Relaxed structures from a DFT study of In on C's site in C (Fd-3m)

They can include metastable forms and reference structures, such as a clean host or a free molecule. Learned potentials proposed many of the starting structures, and made any amorphous part.

A periodic cell (C215In, charge -1), relaxed in HSE06:
216
Lattice="0 0 10.6793 0 -10.6793 0 10.6793 0 0" pbc="T T T"
C 4.21 -6.88 0.238
C 2.02 -4.689 0.238
C 0.439 -10.239 0.443
C 4.008 -10.24 0.441
C 7.575 -10.245 0.444
C 2.226 -8.466 0.445
C 5.83 -8.499 0.445
C 9.34 -8.46 0.443
C 0.433 -6.673 0.445
C 7.57 -6.678 0.441
C 5.797 -4.896 0.445
C 9.339 -4.892 0.441
C 0.4 -3.07 0.445
C 4.004 -3.103 0.445
C 7.569 -3.109 0.443
C 2.222 -1.33 0.441
C 5.79 -1.331 0.443
C 9.334 -1.324 0.444
C 3.115 -9.352 1.334
C 6.698 -9.368 1.33
C 10.211 -9.368 1.337
C 4.949 -7.619 1.302
C 8.455 -7.568 1.334
In 3.115 -5.785 1.334
C 6.682 -5.785 1.334
C 10.227 -5.785 1.334
C 1.28 -3.95 1.302
C 8.455 -4.002 1.334
C 3.115 -2.218 1.334
C 6.698 -2.201 1.337
C 10.211 -2.201 1.33
C 1.332 -0.445 1.334
C 4.898 -0.445 1.334
C 8.455 -0.445 1.334
C 1.28 -7.619 1.365
C 4.949 -3.95 1.365
C 2.222 -10.24 2.226
C 5.79 -10.239 2.224
C 9.334 -10.245 2.224
C 0.4 -8.5 2.222
C 4.004 -8.466 2.222
C 7.569 -8.46 2.224
C 5.796 -6.673 2.222
C 9.339 -6.678 2.226
C 0.433 -4.896 2.222
C 7.57 -4.892 2.226
C 2.226 -3.103 2.222
C 5.83 -3.07 2.222
C 9.34 -3.109 2.224
C 0.439 -1.331 2.224
C 4.008 -1.33 2.226
C 7.575 -1.325 2.224
C 2.02 -6.88 2.429
C 4.21 -4.689 2.429
C 1.326 -9.363 3.123
C 4.895 -9.347 3.114
C 8.452 -9.348 3.117
C 6.678 -7.565 3.114
C 10.216 -7.574 3.123
C 8.455 -5.785 3.116
C 6.693 -3.996 3.123
C 10.232 -4.005 3.114
C 1.335 -2.222 3.114
C 4.904 -2.207 3.123
C 8.457 -2.221 3.117
C 3.115 -0.445 3.116
C 6.679 -0.443 3.117
C 10.231 -0.447 3.117
C 3.083 -7.619 3.168
C 1.28 -5.817 3.168
C 4.949 -5.753 3.168
C 3.147 -3.95 3.168
C 0.44 -10.242 4.009
C 4.006 -10.239 4.009
C 7.564 -10.234 4.005
C 2.227 -8.499 4.048
C 5.784 -8.454 4.002
C 9.337 -8.46 4.009
C 0.4 -6.673 4.048
C 4.003 -6.673 4.015
C 7.569 -6.675 4.009
C 2.226 -4.896 4.015
C 5.83 -4.896 4.048
C 9.34 -4.894 4.009
C 0.446 -3.116 4.003
C 4.003 -3.07 4.048
C 7.572 -3.11 4.009
C 2.224 -1.331 4.009
C 5.79 -1.327 4.009
C 9.345 -1.336 4.005
C 3.112 -9.368 4.917
C 6.674 -9.344 4.893
C 10.232 -9.347 4.896
C 1.326 -7.574 4.912
C 4.895 -7.565 4.896
C 8.452 -7.568 4.897
C 3.115 -5.785 4.901
C 6.698 -5.781 4.917
C 10.211 -5.788 4.917
C 1.335 -4.005 4.896
C 4.904 -3.996 4.912
C 8.457 -4.002 4.897
C 3.118 -2.201 4.917
C 6.678 -2.222 4.896
C 10.235 -2.225 4.893
C 1.332 -0.447 4.897
C 4.898 -0.443 4.897
C 8.455 -0.445 4.895
C 2.225 -10.245 5.794
C 5.786 -10.234 5.783
C 9.343 -10.236 5.785
C 0.44 -8.46 5.791
C 4.006 -8.46 5.787
C 7.564 -8.456 5.783
C 2.222 -6.678 5.789
C 5.79 -6.675 5.787
C 9.334 -6.675 5.794
C 0.439 -4.894 5.788
C 4.008 -4.892 5.789
C 7.575 -4.895 5.794
C 2.224 -3.109 5.788
C 5.79 -3.11 5.791
C 9.345 -3.113 5.783
C 0.444 -1.336 5.783
C 4.005 -1.324 5.794
C 7.566 -1.334 5.785
C 1.332 -9.348 6.676
C 4.898 -9.348 6.671
C 8.455 -9.346 6.673
C 3.115 -7.568 6.673
C 6.679 -7.568 6.671
C 10.231 -7.568 6.676
C 1.332 -5.785 6.673
C 4.898 -5.785 6.673
C 8.455 -5.785 6.673
C 3.115 -4.002 6.673
C 6.679 -4.002 6.676
C 10.231 -4.002 6.671
C 1.332 -2.221 6.671
C 4.898 -2.221 6.676
C 8.455 -2.224 6.673
C 3.115 -0.445 6.673
C 6.676 -0.445 6.673
C 10.233 -0.445 6.673
C 0.444 -10.234 7.564
C 4.005 -10.245 7.553
C 7.566 -10.236 7.562
C 2.224 -8.46 7.559
C 5.79 -8.46 7.555
C 9.345 -8.456 7.564
C 0.439 -6.675 7.559
C 4.008 -6.678 7.558
C 7.575 -6.675 7.553
C 2.222 -4.892 7.558
C 5.79 -4.894 7.559
C 9.334 -4.895 7.553
C 0.44 -3.11 7.556
C 4.006 -3.109 7.559
C 7.564 -3.113 7.564
C 2.225 -1.325 7.553
C 5.786 -1.336 7.564
C 9.343 -1.334 7.562
C 3.118 -9.368 8.43
C 4.904 -7.574 8.435
C 8.457 -7.568 8.449
C 3.115 -5.785 8.446
C 6.698 -5.788 8.43
C 10.211 -5.781 8.43
C 1.326 -3.996 8.435
C 8.452 -4.002 8.449
C 3.112 -2.201 8.43
C 1.332 -0.443 8.449
C 4.898 -0.447 8.449
C 6.678 -9.347 8.45
C 10.235 -9.344 8.453
C 1.335 -7.565 8.45
C 4.895 -4.005 8.45
C 6.674 -2.225 8.453
C 10.232 -2.222 8.45
C 8.455 -0.445 8.452
C 2.224 -10.239 9.337
C 5.79 -10.242 9.338
C 9.345 -10.234 9.342
C 0.446 -8.454 9.344
C 4.003 -8.5 9.298
C 7.572 -8.46 9.338
C 2.226 -6.673 9.331
C 5.83 -6.673 9.298
C 9.34 -6.675 9.337
C 0.4 -4.896 9.298
C 4.004 -4.896 9.331
C 7.569 -4.894 9.337
C 2.227 -3.07 9.298
C 5.784 -3.116 9.344
C 9.337 -3.11 9.338
C 0.44 -1.327 9.338
C 4.006 -1.331 9.337
C 7.564 -1.336 9.342
C 4.904 -9.363 10.224
C 1.335 -9.347 10.233
C 8.457 -9.348 10.23
C 3.147 -7.619 10.178
C 6.693 -7.574 10.224
C 10.232 -7.565 10.233
C 1.281 -5.753 10.179
C 4.95 -5.817 10.178
C 8.455 -5.785 10.23
C 3.083 -3.95 10.179
C 6.678 -4.005 10.233
C 10.216 -3.996 10.224
C 1.326 -2.207 10.224
C 4.895 -2.222 10.233
C 8.452 -2.221 10.23
C 3.115 -0.445 10.23
C 6.679 -0.447 10.23
C 10.231 -0.443 10.23
